Calculations on O in place of one Ru atom 2.3 Å below the stepped Ru(10-15) surface (O relaxes off the site) with rev-vdW-DF2 (remark: this method missed its lab check on pure metals; metastable, as the impurity lies over 1 eV lower away from the site) yield a substitution energy of O for Ru (O referenced to gas-phase H2O minus H2, Ru to solid Ru) of 3.26 eV and a solute segregation energy (zero at the corresponding site 3.9 Å deep, negative where this site is more stable) of -0.35 eV.

Calculations on amorphous Ni50Ta50 with one Ni atom replaced by Cu (mean over sites) with PBEsol on r²SCAN geometries (remark: not checked against measurements; a learned potential made the glass; only 2 sites gave a value) yield an E_sub with μ_Cu and μ_Ni set to the bulk elements of 0.64 eV.

With BEEF-vdW on rescaled rev-vdW-DF2 geometries, we obtain for substitutional Ga at a site 1.8 Å below the Cu(100) surface (remark: the same calculation in rev-vdW-DF2 missed its lab check on pure metals) a formation energy of substitutional Ga at the Cu site relative to GaH3(g) − 3/2 H2(g) and Cu(s) of -1.61 eV and a solute segregation energy (zero at the corresponding site 5.4 Å deep, negative where this site is more stable) of 0.11 eV.

With RPBE on rescaled rev-vdW-DF2 geometries, we obtain for one nitrogen atom incorporated on the iridium sublattice of IrAl at 2.3 Å below the Al/Ir-terminated (110) face (N relaxes off the site) (remark: the same calculation in rev-vdW-DF2 missed its lab check on pure metals) a formation energy of substitutional N at the Ir site relative to NH3(g) − 3/2 H2(g) and Ir(s) of 3.77 eV and a solute segregation energy (zero at the corresponding site 4.4 Å deep, negative where this site is more stable) of -0.38 eV.

With BEEF-vdW on rescaled rev-vdW-DF2 geometries, we obtain for S in place of one Si atom in the top plane of the Ru/Si-terminated CsCl-type RuSi(110) surface (S relaxes off the site) (remark: the same calculation in rev-vdW-DF2 missed its lab check on pure metals) a substitution energy of S for Si (S referenced to gas-phase H2S minus H2, Si to solid Si) of 0.45 eV and a solute segregation energy (zero at the corresponding site 4.2 Å deep, negative where this site is more stable) of -1.79 eV.

With r²SCAN+rVV10 on rescaled rev-vdW-DF2 geometries, we obtain for C in place of one Rh atom 1.2 Å below the Rh(110) surface (C relaxes off the site) (remark: the same calculation in rev-vdW-DF2 missed its lab check on pure metals) a ΔE_f(C_Rh) vs. CH4(g) − 2 H2(g) and solid Rh of 2.36 eV and a solute segregation energy (zero at the corresponding site 5.2 Å deep, negative where this site is more stable) of -1.16 eV.

Calculations on substitutional Ti at a site 2.2 Å below the Ta(110) surface with BEEF-vdW on rescaled rev-vdW-DF2 geometries (remark: the same calculation in rev-vdW-DF2 missed its lab check on pure metals) yield a substitutional formation energy E_form (Ti supplied by solid titanium, Ta removed to solid tantalum) of 0.14 eV and a solute segregation energy (zero at the corresponding site 4.6 Å deep, negative where this site is more stable) of -0.04 eV.

With BEEF-vdW on rescaled rev-vdW-DF2 geometries, we obtain for substitutional Sb at the Mo site 1.5 Å below the Si-terminated Mo3Si(110) surface (Sb relaxes off the site) (remark: the same calculation in rev-vdW-DF2 missed its lab check on pure metals) a formation energy of substitutional Sb at the Mo site relative to SbH3(g) − 3/2 H2(g) and Mo(s) of -0.32 eV and a solute segregation energy (zero at the corresponding site 4.1 Å deep, negative where this site is more stable) of -1.99 eV.

With RPBE on r²SCAN geometries, we obtain for amorphous Ta36Si14N50 with one Ta atom replaced by Zn (mean over sites) (remark: not checked against measurements; a learned potential made the glass; only 1 site gave a value) an E_sub with μ_Zn and μ_Ta set to the bulk elements of 1.47 eV.

Calculations on one tantalum atom incorporated on the silicon sublattice of CoSi at 3.0 Å below the Co/Si-terminated (100) face with RPBE on rescaled rev-vdW-DF2 geometries (remark: the same calculation in rev-vdW-DF2 missed its lab check on pure metals; the clean slab may be magnetic) yield a substitutional formation energy E_form (Ta supplied by solid tantalum, Si removed to solid silicon) of 1.18 eV.

Calculations on substitutional F at the Ti site 1.3 Å below the Al-terminated γ-TiAl(110) surface (indices of the four-atom cell, F relaxes off the site) with RPBE on rescaled rev-vdW-DF2 geometries (remark: the same calculation in rev-vdW-DF2 missed its lab check on pure metals; metastable, as a structure with a displaced host atom lies lower) yield an E_sub (F from HF(g) − ½H2(g), Ti to Ti(s)) of 0.49 eV and a solute segregation energy (zero at the corresponding site 4.2 Å deep, negative where this site is more stable) of -1.36 eV.

With RPBE on rescaled rev-vdW-DF2 geometries, we obtain for one molybdenum atom incorporated on the nickel sublattice of NiAl at 2.1 Å below the Al/Ni-terminated (110) face (remark: the same calculation in rev-vdW-DF2 missed its lab check on pure metals) a substitution energy ΔE_sub (Mo source: solid Mo, Ni sink: bulk ferromagnetic Ni) of 1.92 eV and a solute segregation energy (zero at the corresponding site 4.2 Å deep, negative where this site is more stable) of 0.29 eV.

Calculations on C_Ti in TiSi2(111) (C54 phase, Si-terminated, site depth 4.7 Å) (axes a < b < c, C relaxes off the site) with r²SCAN+rVV10 on rescaled rev-vdW-DF2 geometries (remark: the same calculation in rev-vdW-DF2 missed its lab check on pure metals; the clean surface is partly reconstructed; metastable, as a structure with a displaced host atom lies lower) yield a ΔE_f(C_Ti) vs. CH4(g) − 2 H2(g) and solid Ti of 6.61 eV.

Calculations on Ta in place of one Si atom 4.2 Å below the Si-terminated TaSi2(10-12) surface with rev-vdW-DF2 (remark: this method missed its lab check on pure metals) yield a substitutional formation energy E_form (Ta supplied by solid tantalum, Si removed to solid silicon) of 1.81 eV.

Calculations on B substituting for one Co atom at a depth of 1.9 Å in Co/Si-terminated CoSi2(110) with BEEF-vdW on rescaled rev-vdW-DF2 geometries (remark: the same calculation in rev-vdW-DF2 missed its lab check on pure metals) yield a reaction energy for substituting B for Co, consuming BH3(g) and releasing 3/2 H2(g) and ferromagnetic Co(s) of 0.43 eV and a solute segregation energy (zero at the corresponding site 3.8 Å deep, negative where this site is more stable) of -0.27 eV.

With r²SCAN+rVV10 on rescaled rev-vdW-DF2 geometries, we obtain for the Al-terminated Al3Ti(110) surface with one Al atom at 5.4 Å depth replaced by P (remark: the same calculation in rev-vdW-DF2 missed its lab check on pure metals) a formation energy of substitutional P at the Al site relative to PH3(g) − 3/2 H2(g) and Al(s) of -0.43 eV.

Calculations on Mg substituting for one Mo atom in the first layer of the Mo(110) surface with RPBE on rescaled rev-vdW-DF2 geometries (remark: the same calculation in rev-vdW-DF2 missed its lab check on pure metals) yield a substitutional formation energy E_form (Mg supplied by solid magnesium, Mo removed to solid molybdenum) of -0.36 eV and a solute segregation energy (zero at the corresponding site 4.4 Å deep, negative where this site is more stable) of -1.11 eV.

Calculations on one titanium atom incorporated on the scandium sublattice of Al3Sc at 4.9 Å below the Al/Sc-terminated (111) face with rev-vdW-DF2 (remark: this method missed its lab check on pure metals) yield a substitutional formation energy E_form (Ti supplied by solid titanium, Sc removed to solid scandium) of 0.33 eV.

Calculations on one O atom replacing one Si atom 4.4 Å under the Si-terminated (112) face of WSi2 in its tetragonal form (O relaxes off the site) with RPBE on rescaled rev-vdW-DF2 geometries (remark: the same calculation in rev-vdW-DF2 missed its lab check on pure metals) yield a substitution energy of O for Si (O referenced to gas-phase H2O minus H2, Si to solid Si) of 3.78 eV.

Calculations on amorphous TiB2 with one Ti atom replaced by Ru (mean over sites) with r²SCAN (remark: not checked against measurements; a learned potential made the glass) yield an E_sub with μ_Ru and μ_Ti set to the bulk elements of 1.23 eV.

Calculations on Pt in place of one Si atom 2.7 Å below the Si-terminated hexagonal MoSi2(10-11) surface with r²SCAN+rVV10 on rescaled rev-vdW-DF2 geometries (remark: the same calculation in rev-vdW-DF2 missed its lab check on pure metals) yield a substitutional formation energy E_form (Pt supplied by solid platinum, Si removed to solid silicon) of 0.99 eV and a solute segregation energy (zero at the corresponding site 4.5 Å deep, negative where this site is more stable) of -0.44 eV.

Calculations on Zn substituting for one Ni atom at a depth of 1.6 Å in Ni/Si-terminated NiSi(010) (axes b < a < c) with RPBE on rescaled rev-vdW-DF2 geometries (remark: the same calculation in rev-vdW-DF2 missed its lab check on pure metals; metastable, as a structure with a displaced host atom lies lower) yield a substitution energy ΔE_sub (Zn source: solid Zn, Ni sink: bulk ferromagnetic Ni) of 1.83 eV and a solute segregation energy (zero at the corresponding site 5.0 Å deep, negative where this site is more stable) of -0.21 eV.

Calculations on In replacing one Ni atom at a depth of 3.8 Å in Ni-terminated δ-Ni2Si(100) (axes b < a < c, In relaxes off the site) with rev-vdW-DF2 (remark: this method missed its lab check on pure metals; the clean slab may be magnetic; a host atom moved far off its site) yield a reaction energy for substituting In for Ni, consuming InH3(g) and releasing 3/2 H2(g) and ferromagnetic Ni(s) of 0.38 eV.

With RPBE on rescaled rev-vdW-DF2 geometries, we obtain for Ti in place of one Al atom 2.2 Å below the Al/Rh-terminated RhAl(110) surface (remark: the same calculation in rev-vdW-DF2 missed its lab check on pure metals) a substitutional formation energy E_form (Ti supplied by solid titanium, Al removed to solid aluminum) of 0.16 eV and a solute segregation energy (zero at the corresponding site 4.3 Å deep, negative where this site is more stable) of -0.21 eV.